First-principles data

Q: What does HSE give for C on N's site next to Zn on Al's site in wurtzite AlN (space group P63mc) (charge -1, spin 1/2, about C3v symmetry, nucleus: N with 4 Al at 1.88 to 1.92 Å, 2.97 Å from the atom with the most spin, mean of 3 alike)?
A: The isotropic ¹⁴N hyperfine coupling a is 6.00 MHz, the axial ¹⁴N hyperfine coupling b (A∥ = a + 2b) is 1.88 MHz, the quadrupole coupling eQVzz/h of ¹⁴N is 0.11 MHz, the field-gradient asymmetry η is 0.09, the net spin on the atom (in its Voronoi cell) is 0.034 electrons and the net s spin on the atom (in its PAW sphere) is 0.002 electrons.